First-principles data

With Boltzmann equation in PET-OMat, on a structure that the potential relaxed and DFT didn't, with Al's mass set to 96, we obtain for MoAlO3 [R3c, no. 161] (temperature: 300, grain: 20, mass of: Al, mass: 96.0) an average lattice thermal conductivity at 300 K for a grain size of 20 nm (BTE, machine-learning potential, atomic mass of one element changed) of 4.12 W/m·K.